formula	space group	system	theory	result
tetragonal ScNi4As2	P42/mnm	(001) surface plane, 9.3 Å film	HISS	electronic DOS in a window of about ±0.2 eV centered on the Fermi energy 0.461 states/eV per atom
orthorhombic LuFeO3	Pnma	(100) surface plane, 11.0 Å film	r2SCAN+rVV10	maximum atom-resolved spin moment 4.053 μ_B
hexagonal NbPdSi	P-62m	(10-10) surface plane, 9.2 Å film	DFT-r2SCAN	workfunction 4.35 eV
cubic Cs2RbFeF6	Fm-3m	-	PBEsol+SOC	maximum atom-resolved spin moment 4.144 μ_B; highest atom-resolved orbital moment mL in absolute value 0.014 μ_B